formula; symmetry; method; result
LaPd6B; R-3m, #166; r²SCAN; "electrons per atom (filled shells, La 5d) 1.9; band centre from the Fermi level (filled shells, La 5d) -2.55 eV; electrons per atom (filled shells, La 4f) 0.2; band centre from the Fermi level (filled shells, La 4f) -2.17 eV; electrons per atom (filled shells, Pd 4d) 9.3; band centre from the Fermi level (filled shells, Pd 4d) -2.66 eV"
Ca3Ga4Ge2; P-62m; r²SCAN; "electrons per atom (filled shells, Ga 4s) 1.2; band centre from the Fermi level (filled shells, Ga 4s) -6.26 eV; electrons per atom (filled shells, Ga 4p) 2.3; band centre from the Fermi level (filled shells, Ga 4p) -3.47 eV; electrons per atom (filled shells, Ge 4s) 1.5; band centre from the Fermi level (filled shells, Ge 4s) -8.52 eV"
Zr4Sn2CN; P-3m1, #164; r²SCAN; "electrons per atom (filled shells, Zr 4d) 2.9; band centre from the Fermi level (filled shells, Zr 4d) -2.92 eV; electrons per atom (filled shells, Sn 5s) 1.4; band centre from the Fermi level (filled shells, Sn 5s) -7.80 eV; electrons per atom (filled shells, Sn 5p) 2.8; band centre from the Fermi level (filled shells, Sn 5p) -3.21 eV"
Ti5Ta2FeCo2; P4/mbm, #127; r²SCAN; "electrons per atom (filled shells, Co 3d) 7.9; band centre from the Fermi level (filled shells, Co 3d) -2.35 eV"